First-principles data

NiMnCd₂S₄ in P3m1, 2/2 superlattice
functional: LDA
density of states within about 0.4 eV of the Fermi energy: 0.553 states/eV per atom
spin polarization near the Fermi level: -17.15 %
maximum site-projected spin moment: 4.345 Bohr magnetons

Al₂Ga₂SiCO₂ in P3m1, 2/2 superlattice
functional: PW91
density of states within about 0.4 eV of the Fermi energy: 0.238 states/eV per atom

MgCuBe₄ in F-43m
functional: SCAN
density of states within about 0.4 eV of the Fermi energy: 0.202 states/eV per atom

WS₂, 2D sheet, parallel-stacked bilayer, S on top of W
functional: rev-vdW-DF2
theoretical band gap Eg: 1.44 eV

SnS₂, 2D sheet
functional: HSE06
electron affinity χ: 4.93 eV

ordered In₀.₇₅Ga₀.₂₅Te₀.₅S₀.₅ in P3m1
functional: PBE+D3(BJ)
heat of formation: -0.42 eV per atom

NiBr2, sheet
functional: LDA
ionization potential (IP): 6.05 eV

ZrSSe in P3m1
functional: PET-MAD-S 1.6+D3(BJ) (machine-learned potential)
G_VRH: 22.43 GPa
Young's modulus E in the Hill approximation: 55.33 GPa
c11: 127.6 GPa
c12: 24.29 GPa
c13: 9.24 GPa
c33: 34.36 GPa